DFT results

| formula | functional | remark | density of states within about 0.4 eV of the Fermi level [states/eV per atom] |
|---|---|---|---|
| 1T-PtTe₂ | optB88-vdW | doubtful | 0.387 |